Computed values

## Cu3Mg2Ba (P4/mmm)
DFT (PBEsol) results
incompressibility: 51 GPa

## CdMn8Ta3 (P3m1)
MACE-MPA-0 (machine-learned potential) results
incompressibility: 196 GPa

## BaSrF2 (R-3m)
DFT-LDA results
incompressibility: 55 GPa

## Cu15Co (P-6m2)
DFT (PBEsol) results
incompressibility: 169 GPa

## Ni2PtCo3 (P2/m)
PET-OMat-S (machine-learned potential) results
incompressibility: 174 GPa

## Bi3AsS3 (P21/m)
DFT (r2SCAN) results
incompressibility: 26 GPa

## Fe2Co2Pd3 (R3m)
EAM (force field) results
incompressibility: 172 GPa

## H4GeNCl3 (R3), on the lattice of H4SnNCl3
r²SCAN+rVV10 results
incompressibility: 6 GPa